Calculations on elpasolite CLYC (Fm-3m) with PBEsol yield a lowest ω_opt(Γ) (< 0 if imaginary) of 42.43 cm⁻¹ and an ε_∞ (isotropic average) of 3.073.
With PBE, we obtain for Cs2AgGaF6 (Fm-3m) a lowest ω_opt(Γ) (< 0 if imaginary) of 68.21 cm⁻¹.
With PBE+D3(BJ), we obtain for hexagonal ordered W0.5Mo0.5S2 (P-6m2) a lowest ω_opt(Γ) (< 0 if imaginary) of 32.72 cm⁻¹ and an ε_∞ (isotropic average) of 12.19.
With PBE+D3(BJ), we obtain for hexagonal ordered W0.5Mo0.5STe (P-6m2) (strained +0.75% in shear between [11-20] and [0001]) a lowest ω_opt(Γ) (< 0 if imaginary) of 29.97 cm⁻¹.
With PW91, we obtain for cubic BaK3 (Fm-3m) a lowest ω_opt(Γ) (< 0 if imaginary) of 55.62 cm⁻¹.
Calculations on trigonal Pb3SrNb2O9 (P-3m1) with MACE-MPA-0 (machine-learned potential) yield a lowest ω_opt(Γ) (< 0 if imaginary) of -138.2 cm⁻¹.
Calculations on Cs4Sn3S3 (Fmm2) with PET-OMat-S (machine-learned potential) yield a lowest ω_opt(Γ) (< 0 if imaginary) of -26.33 cm⁻¹.
With r2SCAN, we obtain for a sheet of InGaS2 a lowest ω_opt(Γ) (< 0 if imaginary) of 57.22 cm⁻¹.
Calculations on Pb2CeWS6 (P4/mmm) with SevenNet-0 (machine-learned potential) yield a lowest ω_opt(Γ) (< 0 if imaginary) of -102.8 cm⁻¹.
Calculations on tetragonal ordered Ba0.5Sr0.5TiO3 (P4/mmm) (ε = +1.5% along [001], all other strain components zero) with PBE yield a lowest ω_opt(Γ) (< 0 if imaginary) of -244.2 cm⁻¹, an ε_∞ (isotropic average) of 6.577 and a long-wavelength index of refraction (isotropic average) of 2.565. Measurements on Ba0.5Sr0.5TiO3 (alloy, Pm-3m) find an electronic permittivity of 5.72 (298 K, square of refractive index, film deposited at 40% OMR, refractive index squared) and a refractive index of 1.97 (film, at 800 nm).
With PBEsol, we obtain for rhombohedral ordered In0.4Al0.6P0.4As0.6 (R3m) (pressure: 4 GPa) a lowest ω_opt(Γ) (< 0 if imaginary) of 35.39 cm⁻¹.
Calculations on tetragonal LaIrGe3 (I4mm) (pressure: 2 GPa) with MACE-MPA-0 (machine-learned potential) yield a lowest ω_opt(Γ) (< 0 if imaginary) of 85.85 cm⁻¹.
Calculations on rhombohedral ordered In0.5Ga0.5P0.5Sb0.5 (R3m) (-1.5% (0001) biaxial strain) with PBEsol yield a lowest ω_opt(Γ) (< 0 if imaginary) of 28.08 cm⁻¹.
With PBEsol, we obtain for Sc2PBr (P4/mmm) (at 4 GPa) a lowest ω_opt(Γ) (< 0 if imaginary) of 97.18 cm⁻¹.
Calculations on trigonal Mg3Zn2CdS3Se3 (P31m) (uniaxial [0001] strain of +2.4%) with PBEsol yield a lowest ω_opt(Γ) (< 0 if imaginary) of 62.32 cm⁻¹, an ε_∞ (isotropic average) of 5.595 and a long-wavelength index of refraction (isotropic average) of 2.365.
With PBEsol, we obtain for CdZnSSe (Pmc21) (+2.4% uniaxial strain along [010], other dimensions held) a lowest ω_opt(Γ) (< 0 if imaginary) of 37.02 cm⁻¹.
With PET-OMat-S (machine-learned potential), we obtain for monoclinic Pt3Ni3Ge2Si (Pm) a lowest ω_opt(Γ) (< 0 if imaginary) of 66.80 cm⁻¹.
With PBEsol, we obtain for tetragonal Zr4CP4 (I4/mmm) a lowest ω_opt(Γ) (< 0 if imaginary) of 28.94 cm⁻¹.
With SevenNet-0 (machine-learned potential), we obtain for trigonal Co2PtSi6 (P-3m1) a lowest ω_opt(Γ) (< 0 if imaginary) of 43.21 cm⁻¹.
Calculations on hexagonal ordered W0.5Mo0.5SSe (P-6m2) with GFN1-xTB (tight binding) yield a lowest ω_opt(Γ) (< 0 if imaginary) of 20.20 cm⁻¹.
With LDA, we obtain for hexagonal GaTe (P63/mmc) a lowest ω_opt(Γ) (< 0 if imaginary) of 19.97 cm⁻¹.
Calculations on rhombohedral magnesium hafnate (R3c) with PBE yield a lowest ω_opt(Γ) (< 0 if imaginary) of 152.6 cm⁻¹, an ε_∞ (isotropic average) of 4.048, a long-wavelength index of refraction (isotropic average) of 2.012 and a birefringence Δn (n_e − n_o) of -0.022.
Calculations on layered perovskite Li2SrTa2O7 (I4/mmm) (+2.4% (001) biaxial strain) with PBE yield a lowest ω_opt(Γ) (< 0 if imaginary) of -105.0 cm⁻¹.
With Tersoff (force field), we obtain for rhombohedral ordered Si0.5Ge0.5 (R-3m) (-2% (0001) biaxial strain) a lowest ω_opt(Γ) (< 0 if imaginary) of 147.8 cm⁻¹.